First-principles data

According to r²SCAN, Tm₂Mo₂C₃ [C2/m] has a crystallographic density Dx of 9.40 g/cm3, an energy above the convex hull of competing phases of -63 meV atom⁻¹ and an electronic DOS g(EF) of 0.22 per eV per atom.
At the r²SCAN level, Ti₄GeN₂ [P6₃/mmc] shows a crystallographic density Dx of 5.52 g/cm3, a cohesive energy (E_coh) of 5.97 eV/atom and an electronic DOS g(EF) of 0.52 per eV per atom.